Calculations on a substitutional Ti impurity at the In site next to an O self-interstitial in bixbyite In2O3 in No. 206 (charge +1, on the In site with 6 O at 2.13 to 2.23 Å, atom: O with 1 O at 1.47 Å, 1 Ti at 2.02 Å and 2 In at 2.21 to 2.33 Å, bonded to the defect's own O) with r²SCAN yield a ground-state q_Bader(O) of -0.69 e and a Bader charge difference Δq of O (defective minus pristine crystal) of 0.60 e. Calculations on Ni_6 on clean TaC(100) (most stable isomer not lying flat on the surface) with r2SCAN+rVV10 (remark: the heaped form may be barely stable, or a saddle) yield a shortest Ni-Ni bond length in the cluster of 2.31 Å, a d_min to surface C of 1.84 Å, a total Bader charge of the cluster of -0.57 e, a sum of the Hirshfeld spin moments of the cluster atoms of 1.7 Bohr magnetons and an adhesion energy relative to the free cluster frozen in its supported geometry (positive = bound) of 13.32 eV. With PBEsol on HSE06 geometries, we obtain for vanadium (V, which isn't a vacancy) on Ti's site in anatase TiO2 in I41/amd (charge 0, spin 1/2, about Cs symmetry, nucleus: O with 1 V at 1.87 Å and 2 Ti at 1.97 to 1.98 Å, 1.87 Å from the atom with the most spin) a ¹⁷O isotropic hyperfine coupling constant of 2.46 MHz, an anisotropic part b of the ¹⁷O hyperfine interaction (A∥ = a_iso + 2b) of -3.08 MHz, an oxygen-17 quadrupole coupling constant (QCC) of 0.52 MHz and a Voronoi spin population of the atom of -0.006 electrons. With GGA-PBEsol, we obtain for the band of the W-F stretch of F bonded to W (one mode per cell) at the reacting site before the step WF4* → WF3* + F* (earlier: WF6 dissociates at its bond to F, then the fragment gives F to the face) on bare Mo(110) (1.1 nm² cell) (remark: such values missed their lab check in r2SCAN+rVV10) a harm. freq. of 653 cm^-1. Calculations on an In atom (bonded to 5 O; to 6 O without the defect; 2.71 Å from the defect) at an O vacancy holding two H (charge +2; as one H on metal and a hydroxyl; the missing O was bonded to 2 In and 2 Ga; nearest metals Ga at 1.8 Å, Ga at 1.9 Å, In at 2.7 Å, In at 3.2 Å and Ga at 3.5 Å) in non-crystalline In-Ga oxide of metal composition In:Ga = 2:1 with r²SCAN (remark: such values missed their lab check, which had only other elements; a learned potential made the glass; includes a lasting rearrangement of the glass; the sign means little, as η is near 1) yield a ¹¹⁵In C_Q of -199 MHz and an electric field gradient asymmetry parameter of 0.98. Calculations on SiClCH3* → SiCH3* + Cl* on Si/Ti-terminated Ti5Si3(0001) with harmonic transition-state theory on rev-vdW-DF2 (remark: this method missed its lab check on barriers; the program warned about an electronic state; the barrier may be too low, as DFT didn't follow the whole path; the saddle is mainly another motion than the bond's breaking) yield a log10 kf(200 °C) in s⁻¹ of 11.0, a log10 kf(300 °C) in s⁻¹ of 11.5, a log10 kf(400 °C) in s⁻¹ of 11.8 and a log10 of the backward rate constant in site⁻¹ s⁻¹ at 300 °C and unit coverages of 1.9. With RPBE on rescaled rev-vdW-DF2 geometries, we obtain for inward diffusion of O at the TiN(100) surface (the most weakly bound atom of an adsorbed layer of 5.6 O atoms/nm² (4 per cell), with the others left on the surface, from its most stable site up to 2.15 Å deep to that 2.15 to 4.3 Å deep) (remark: not checked against measurements; a host atom moved far off its site; the saddle leads to a state with a displaced host atom; not the effective barrier, as the route passes a lower minimum that would trap the atom) an ETS − EIS without zero-point energy of 2.08 eV. Calculations on the Ta((CH3)3CN)(N(CH3)2)3 + Si2H6 → Ta(SiH3NC(CH3)3)(N(CH3)2)3(SiH3) addition channel in the gas phase with ωB97M-V//ωB97X-D3(BJ) (remark: not checked against measurements) yield a 298 K reaction enthalpy of -28.7 kJ mol⁻¹, a reaction Gibbs energy ΔrG at 100 °C and 1 bar of 45.1 kJ mol⁻¹, a reaction Gibbs energy ΔrG at 200 °C and 1 bar of 64.4 kJ mol⁻¹, a reaction Gibbs energy ΔrG at 300 °C and 1 bar of 83.4 kJ mol⁻¹ and a reaction Gibbs energy ΔrG at 400 °C and 1 bar of 102.2 kJ mol⁻¹. Calculations on Cr on W's site in WC in P-6m2 (rich limits set by the pure elements or spontaneous vacancies, ignoring other compounds) with optB86b-vdW on r2SCAN geometries (remark: not checked against measurements) yield a solution energy of Cr under W-rich conditions, relative to bulk Cr of 0.73 eV and a solution energy of Cr under C-rich conditions, relative to bulk Cr of 0.24 eV. Calculations on Mg on Si's site next to interstitial C in 4H-SiC in P63mc (4H polytype, charge +1, spin 1/2, on the quasi-cubic site of Si, about Cs symmetry) with PBEsol on HSE06 geometries yield a total spin-up minus spin-down population of the C atoms of 0.77 electrons, a total spin-up minus spin-down population of the Mg atoms of 0.02 electrons and a total spin-up minus spin-down population of the Si atoms of 0.21 electrons. With r2SCAN ΔSCF on r2SCAN+rVV10 geometries, we obtain for a C atom (in C2H5O; bonded to 3 H and C) of the adsorbed product of the step OH* + EtOH → OEt* + H2O on OH-terminated β-Ga2O3(010) with 5.8 terminal and 5.8 bridging hydroxyls per nm² (at a coverage of 0.73/nm²) (remark: not checked against measurements; the product may have lower forms) a ΔEB(C 1s) vs. CH3CH2OH(g) (C atom bonded to 3 H atoms and to C) of -1.08 eV, an initial-state part of the C 1s shift (relative to C bonded to 3 H and C in gaseous EtOH) of 0.17 eV and a final-state (screening) part of the C 1s shift (relative to C bonded to 3 H and C in gaseous EtOH) of -1.25 eV. Calculations on a Zn atom (bonded to 4 O at 1.94 to 2.02 Å) in non-crystalline In-Zn oxide of metal composition In:Zn = 1:3 (pristine, quenched model 6) with r2SCAN with semicore states (remark: such values missed their lab check; a learned potential made the glass) yield a ⁶⁷Zn quadrupole coupling constant (C_Q) of -14.1 MHz.